Formula; Case; Theory; Remark; Core-level Mg 2p3/2 binding-energy shift (relative to the substrate's own line) [eV]; Initial-state part of the Mg 2p3/2 shift (relative to the substrate's own line) [eV]; Final-state (screening) part of the Mg 2p3/2 shift (relative to the substrate's own line) [eV]
bare MgO(100); "surface Mg atom (bonded to 5 O, and to Cl of the adsorbate; 0.1 Å above the adsorbate-free surface's top heavy atom; one of 3 alike) beside intact adsorbed SiHCl3, coverage 0.71 per nm²"; r2SCAN ΔSCF on r2SCAN+rVV10 geometries; "its lab check passed, but had no case like this; a bond of the surface opens"; 0.76; 0.60; 0.16